HSE06-D3(BJ)//r2SCAN+rVV10 run on a-SiO₂ slab with a surface OH concentration of 4.1 per nm², reaction (O)2Zr(C5H5)(NMe2)* + H2O → (O)2Zr(C5H5)(OH)* + HNMe2 (co-reactant's ligand exchange; following O-H* + ZrCp(NMe2)3 → O-Zr(C5H5)(NMe2)2* + HNMe2 and then O-H* + O-Zr(C5H5)(NMe2)2* → (O)2Zr(C5H5)(NMe2)* + HNMe2; the grafted Zr is bonded to two O of the surface), 1.45 nm² cell (remark: r2SCAN+rVV10 missed its lab check on barriers; a higher saddle may lie on the way; one patch of a glass that a learned potential made; the reference surface relaxed to a lower form) finished: activation energy from the adsorbed state = 0.64 eV, E_TS relative to the separated reactants = -0.01 eV, activation barrier for the reverse reaction, starting from the adsorbed products = 0.95 eV, overall energy barrier including desorption (largest rise from any state to a subsequent one) = 0.64 eV